Simulation summary

Crystal; Space group; Functional; Result
BiGa3(BO3)4; R32, #155; r²SCAN shifted to the HSE06 gap + spin-orbit coupling; "refractive index at 589 nm (E ⊥ c) 1.98; refractive index at 589 nm for light polarized along c 1.90"
NiMo2Re2S8; Imm2, #44; r²SCAN shifted to the HSE06 gap; "refractive index at 589 nm for light polarized along a 3.95; refractive index for 589 nm light polarised parallel to the b-axis 3.53; refractive index at 589 nm for light polarized along c 3.74"
C13H7Cl3O3; P-1, #2; r²SCAN+rVV10 shifted to the HSE06 gap; "589 nm refractive index along an indicatrix axis inclined at 43° to b 1.63; refractive index at 589 nm in a direction 36° from the a axis 1.99; 589 nm refractive index along an indicatrix axis inclined at 52° to b 2.21"
ThS2Br2; C2/m, #12; r²SCAN+rVV10 shifted to the HSE06 gap; "589 nm refractive index for polarization 51° off the c-axis 2.07; refractive index for 589 nm light polarised parallel to the b-axis 2.17; refractive index at 589 nm in a direction 30° from the a axis 2.22"